RPBE//rev-vdW-DF2 predicts that the reaction cyclo[C(CH3)(NCH3)N(CH3)Si]* → SiN(C(CH3)(NCH3))(CH3)* on Ni(111) (remark: not checked against measurements; a bond is so stretched that an adsorbate may be little more than its pieces) has a reaction energy (each species adsorbed separately) of -1.08 eV. RPBE//rev-vdW-DF2 gives the elementary step *HfNCl → *HfCl + *N on the Hf/N-terminated (100) facet of HfN (remark: this method puts whole depositions too far uphill) a reaction energy (each species adsorbed separately) of 2.85 eV. optB88-vdW//rev-vdW-DF2 gives the reaction N2H4* → 2 NH2* on Rh(211) precovered with 1.7 acac per nm² (1.78 nm² cell, acac: acetylacetonate) (remark: not checked against measurements) a reaction energy (each species adsorbed separately) of -1.94 eV. optB88-vdW//rev-vdW-DF2 predicts that the reaction ZrBr4* → ZrBr3* + Br* on Al-terminated D023-ZrAl3(110) (remark: this method puts whole depositions too far uphill) has a reaction energy (each species adsorbed separately) of 0.33 eV.